First-principles data

We ran DFT-r2SCAN on heavily magnesium-doped InAlP2 (P-4m2) with 12.5% aluminum-site substitution (1.4×10²¹ cm⁻³) (chemically ordered alloy, periodic neutral impurities, r2SCAN lattice of the undoped host, spin-orbit coupling neglected) (remark: not checked against measurements) and found that its VBM shift upon doping, with host-core alignment is 0.066 eV, its unfolded spectral weight of the valence band maximum is 97 %, its atom-projected weight of Mg at the valence band edge EV is 0.5 %, its doping-induced conduction band edge shift (aligned at the host cores) is 0.084 eV, its CBM spectral weight is 98 % and its Mg contribution to the conduction band minimum is 0.6 %.
We ran TASK on r2SCAN geometries on bulk GaSb (F-43m) in which 3.12% of the gallium sites are occupied by tin (impurity density 5.5×10²⁰ cm⁻³) (periodic impurity array (q = 0), undoped r2SCAN+rVV10 latt. params., w/o SOC) (remark: not checked against measurements) and found that its VBM shift upon doping, with host-core alignment is -0.035 eV, its unfolded spectral weight of the valence band maximum is 100 %, its atom-projected weight of Sn at the valence band edge EV is 0.8 %, its doping-induced conduction band edge shift (aligned at the host cores) is -0.050 eV, its CBM spectral weight is 99 % and its Sn contribution to the conduction band minimum is 6.0 %.
We ran DFT-r2SCAN on InP (F-43m) with Ca on 1.56% of the In sites (3.1×10²⁰ cm⁻³) (periodic array of neutral dopants, at the undoped r2SCAN+rVV10 lattice, no spin-orbit coupling) (remark: not checked against measurements) and found that its VBM shift upon doping, with host-core alignment is 0.020 eV, its unfolded spectral weight of the valence band maximum is 96 %, its atom-projected weight of Ca at the valence band edge EV is 1.2 %, its doping-induced conduction band edge shift (aligned at the host cores) is 0.042 eV, its CBM spectral weight is 97 % and its Ca contribution to the conduction band minimum is 0.0 %.
We ran TASK on r2SCAN geometries on Hf-doped GaN (P63mc, 2.78% of Ga sites substituted, 1.2×10²¹ cm⁻³) (neutral dopants in a periodic supercell, undoped r2SCAN lattice parameters, without SOC) (remark: not checked against measurements) and found that its VBM shift upon doping, with host-core alignment is -0.077 eV, its unfolded spectral weight of the valence band maximum is 92 %, its atom-projected weight of Hf at the valence band edge EV is 0.4 %, its doping-induced conduction band edge shift (aligned at the host cores) is -0.042 eV, its CBM spectral weight is 99 % and its Hf contribution to the conduction band minimum is 0.6 %.
When bulk GaAs (F-43m) in which 3.12% of the gallium sites are occupied by manganese (impurity density 6.9×10²⁰ cm⁻³) (ordered doping, neutral -43m-symmetry centers, lattice parameters constrained to undoped r2SCAN values, excluding spin-orbit coupling) is calculated with LAK on r2SCAN geometries (remark: not checked against measurements), the VBM shift upon doping, with host-core alignment is 0.095 eV, the unfolded spectral weight of the valence band maximum is 78 %, the atom-projected weight of Mn at the valence band edge EV is 8.4 %, the VBM spin splitting (minority − majority) is -0.328 eV, the doping-induced conduction band edge shift (aligned at the host cores) is 0.056 eV and the CBM spectral weight is 91 %.
When carbon-doped GaAlAs2 (P-4m2) containing 6.8×10²⁰ cm⁻³ of substitutional C_As (3.12% of that sublattice) (chemically ordered alloy, periodic neutral impurities, r2SCAN lattice of the undoped host, spin-orbit coupling neglected) is calculated with LAK on r2SCAN geometries (remark: not checked against measurements), the VBM shift upon doping, with host-core alignment is 0.053 eV, the unfolded spectral weight of the valence band maximum is 98 %, the atom-projected weight of C at the valence band edge EV is 1.9 %, the doping-induced conduction band edge shift (aligned at the host cores) is 0.012 eV, the CBM spectral weight is 98 % and the C contribution to the conduction band minimum is 1.5 %.
We ran TASK on r2SCAN geometries on Cl-substituted α-Ga2O3 (R-3c) ([Cl] = 2.6×10²¹ cm⁻³, 4.17% of O sites) (neutral dopants in a periodic supercell, undoped r2SCAN lattice parameters, without SOC) (remark: not checked against measurements) and found that its VBM shift upon doping, with host-core alignment is -0.028 eV, its unfolded spectral weight of the valence band maximum is 93 %, its atom-projected weight of Cl at the valence band edge EV is 3.1 %, its doping-induced conduction band edge shift (aligned at the host cores) is -0.027 eV, its CBM spectral weight is 97 % and its Cl contribution to the conduction band minimum is 1.8 %.
When vanadium-doped 2H-MoS2 (P63/mmc) at a doping level of 5.8×10²⁰ atoms/cm³ (3.12% Mo-site substitution) (bulk layered host at its undoped r2SCAN+rVV10 lattice constants, regularly spaced neutral dopants, without spin-orbit effects) is calculated with HSE06 on r2SCAN+rVV10 geometries (remark: not checked against measurements), the VBM shift upon doping, with host-core alignment is 0.129 eV, the unfolded spectral weight of the valence band maximum is 96 %, the atom-projected weight of V at the valence band edge EV is 5.0 %, the doping-induced conduction band edge shift (aligned at the host cores) is 0.034 eV, the CBM spectral weight is 99 % and the V contribution to the conduction band minimum is 1.1 %.